Simulation summary

According to rev-vdW-DF2, AlCl2 adsorbed on Al-terminated Ni2Al3(10-11) has a shortest Al_ads–Al_surf distance of 2.62 Å, a d$_{min}$(Cl–Al), adsorbate Cl to surface Al of 2.37 Å and a longest Al-Cl bond length in the adsorbate of 2.39 Å.
At the rev-vdW-DF2 level, AlH3(N(CH3)3) adsorbed on Al-terminated Al3Ta(110) precovered with 7.2 CH3 per nm² (1.4 nm² cell) (remark: an adsorbed state may be short-lived; the layer has a lower arrangement that the search missed) shows a shortest Al_ads–Al_surf distance of 2.78 Å, a d$_{min}$(Al–Ta), adsorbate Al to surface Ta of 2.84 Å, a d$_{min}$(H–Ta), adsorbate H to surface Ta of 1.93 Å, a d$_{min}$(H–Al), adsorbate H to surface Al of 1.88 Å, an Al–N bond distance in the adsorbate of 2.24 Å and a C–N bond distance in the adsorbate of 1.49 Å.
At the rev-vdW-DF2 level, Al(N(CH3)2)2 adsorbed on Al/Co-terminated CoAl(110) precovered with 14.3 Al per nm² (0.91 nm² cell) shows a shortest Al_ads–Al_surf distance of 2.75 Å, a d$_{min}$(N–Al), adsorbate N to surface Al of 1.99 Å, an Al–N bond distance in the adsorbate of 2.06 Å and a C–N bond distance in the adsorbate of 1.48 Å.
At the rev-vdW-DF2 level, Al(N(CH3)2)3 adsorbed on Al-terminated RuAl(100) precovered with 11.2 F per nm² (1.61 nm² cell) (remark: the layer rearranges into a higher form than its reference, and a lower one may exist; the search may have missed a lower arrangement of the layer) shows a shortest Al_ads–Al_surf distance of 3.17 Å, a d$_{min}$(N–Al), adsorbate N to surface Al of 2.01 Å, a longest Al-N bond length in the adsorbate of 2.00 Å and a longest C-N bond length in the adsorbate of 1.50 Å.